{"formula": "ordered Cd0.4Hg0.4Zn0.2Se0.6S0.4", "sg": "Cm", "case": "-1% biaxial strain in the (100) plane", "xc": "GW (G0W0@r2SCAN)", "calculated minimum direct band gap [eV]": 0.857}
{"formula": "Ca2NiAu3Ga4", "sg": "P-4m2", "xc": "r2SCAN", "average volume per atom [Å³/atom]": 19}
{"formula": "TaNbPd6", "sg": "P-6m2", "case": "-2% biaxial strain in the (11-20) plane", "xc": "r2SCAN", "perpendicular strain ε⊥ along the (11-20) normal [%]": 1.830}
{"formula": "Hf3IrAu2Al3", "sg": "P-62m", "case": "at 4 GPa", "xc": "r2SCAN", "average volume per atom [Å³/atom]": 17}
{"formula": "ordered Ga0.6Al0.4As", "sg": "I-4m2", "case": "+2% biaxial strain in the (001) plane, other dimensions held", "xc": "PBEsol", "calculated band gap [eV]": 0.6, "measured": "Ga0.6Al0.4As (alloy, F-43m): band gap 1.92 eV (film, 296 K, band-edge photoluminescence peak energy, composition by AES)"}
{"formula": "TeSbCl", "sg": "P3m1", "xc": "HSE06+D3", "average volume per atom [Å³/atom]": 32}
{"formula": "Pb2Te2Se", "sg": "Cmcm", "xc": "r2SCAN", "remark": "doubtful: it relaxed to a cell whose proportions differ from the given one's by over 8%", "formation energy from the elements [eV per atom]": -0.3}
{"formula": "Co2Pt5Ni3Si5", "sg": "R3m", "xc": "r2SCAN", "formation energy from the elements [eV per atom]": -0.2}